DFT results

| crystal | space group | case | functional | remark | result | experimental value |
|---|---|---|---|---|---|---|
| trigonal Ta5WC3 (tantalum tungsten carbide) | P3m1 | - | r2SCAN | - | total magnetic moment per atom 0.0 μB per atom | - |
| La2TiO5(001)/MoO3(100) | - | - | r²SCAN+rVV10 with HSE06 band edges | - | barrier height for holes going from La2TiO5 to MoO3 2.00 eV; barrier height for electrons going from MoO3 to La2TiO5 3.89 eV | - |
| single-layer antimonene contacted by RuO2(110) | - | - | r²SCAN+rVV10 | the sheet didn't stay whole | rigid work of separation 1.82 J/m^2; interlayer distance 1.58 Å; work function Φ of the contact 5.48 eV; shift of the vacuum level caused by the 2D overlayer -0.929 eV | - |
| a-LaO0.91N0.39 gate dielectric on GaN | - | - | dielectric-dependent PBE0 | a learned potential made the glass | calculated E_g,ins 2.80 eV | - |
| BaMoO3(100)/AlSb(100) | - | - | r²SCAN+rVV10 | this method failed a lab check: work of separation | work of separation 1.17 J/m^2 | - |
| Ir(111)/TaAs2(20-1), lattice match 2 | - | - | r²SCAN+rVV10 | - | work of separation 3.35 J/m^2; minimum interfacial distance 2.39 Å; ΔΦ (Ir relative to TaAs2) 0.482 eV | - |
| B4C | C2 | - | r²SCAN+rVV10 | - | formation enthalpy -0.1 eV atom⁻¹ | B4C (R-3m): formation enthalpy -71 kJ/mol (298 K) |
| tetragonal HfO2(001)/BaO(100) | - | - | r²SCAN+rVV10 | - | work of separation 0.377 J/m^2; minimum interfacial distance 2.89 Å; interface dipole 0.553 eV | - |
| NiF2(100)/ZnF2(100) | - | - | r²SCAN+rVV10 | - | work of separation 1.84 J/m^2; minimum interfacial distance 1.98 Å; interface dipole 0.217 eV | - |
| monoclinic Na3CuTa4O12 (sodium copper tantalum oxide) | Pm | - | r2SCAN | - | MCIA on the silicon (001) substrate for mismatch up to 2% 30 Å²; strain ε at the optimal simple lattice match with Si(001) 0.2 % | - |
| V(110)/polar orthorhombic hafnia-structured HfO2(210) | - | - | r²SCAN+rVV10 | this method failed a lab check: a work of adhesion's change between two substrates | work of separation 2.16 J/m^2; work of adhesion W_ad (at most 2γ_metal) 2.16 J/m^2; contact angle (CA) 105 ° | - |
| Sc3Ti2Ta2AlB8C2 | P-6m2 | - | r²SCAN+rVV10 | - | formation enthalpy -0.9 eV atom⁻¹ | - |
| Pm-3m NbRh3(100) on F-43m GaSb(100) | - | - | r²SCAN+rVV10 | - | minimum interfacial distance 2.41 Å | - |
| Hf2Si(101)/MgGeN2(010), lattice match 2 | - | - | r²SCAN+rVV10 | this method failed a lab check: work of separation | work of separation 2.76 J/m^2 | - |
| KTaO3(110)/Sr2Nb2O7(010) | - | - | r²SCAN+rVV10 with HSE06 band edges | - | barrier height for holes going from KTaO3 to Sr2Nb2O7 -0.105 eV; barrier height for electrons going from Sr2Nb2O7 to KTaO3 -0.727 eV | - |
| WSSe on MoTe2 | - | - | r²SCAN+rVV10 with HSE06 band edges | - | barrier height for electrons going from MoTe2 to WSSe 0.376 eV | - |
| Cr3C2(100)/cubic C(100), lattice match 3 | - | - | r²SCAN+rVV10 | - | minimum interfacial distance 1.45 Å | - |
| triclinic BiIn4Sb3O16 | P-1 | carriers: electrons | HSE06 with spin-orbit coupling where it matters, at 300 K | - | n-type DOS effective mass m_d* at the HSE06 level 0.26 m₀ | - |
| LaOBr(001)/PbZrO3(001) | - | - | r²SCAN+rVV10 with HSE06 band edges | - | barrier height for holes going from LaOBr to PbZrO3 -2.49 eV; barrier height for electrons going from PbZrO3 to LaOBr -1.00 eV | - |
| hexagonal Hf3B2N2 | P6_3/mmc | - | r2SCAN | - | formation enthalpy -1.5 eV atom⁻¹ | - |
| hexagonal Hf6BSb2(10-10) | P-62m | - | r2SCAN | - | E_vac − E_F 4.0 eV | - |
| Au(111)/cubic ZnS(111)B, lattice match 3 | - | - | r²SCAN+rVV10 | this method failed a lab check: work of separation | work of separation 0.897 J/m^2 | - |
| Fm-3m CsH(100) on R-3 Y6WO12(11-20) | - | - | r²SCAN+rVV10 | - | work of separation 0.899 J/m^2; minimum interfacial distance 2.26 Å; interface dipole -0.462 eV | - |
| ScSb(100)/LiI(100) | - | - | r²SCAN+rVV10 with HSE06 band edges | this method failed a lab check: a barrier's change between two metals on one substrate | electron barrier height 2.26 eV; hole barrier height 2.70 eV | - |